Simulation summary

formula; system; method; remark; lattice thermal conductivity at 200 K [W/(m K)]; lattice thermal conductivity at 400 K [W/(m K)]; lattice thermal conductivity at 600 K [W/(m K)]
bixbyite diindium trioxide; In-site C, C2-symmetric In site, charge +1, C relaxed off the site, like an interstitial beside a vacancy, no free-carrier scattering, 1e20 defects/cm³; HSE06 (partly with r2SCAN force constants) + T-matrix and Boltzmann transport; "the same calculation in r2SCAN missed its lab check on dopants that give free carriers; the defect's scattering is probably a little low; rough, as an atom is too loosely held to be harmonic"; 12.4; 6.91; 5.08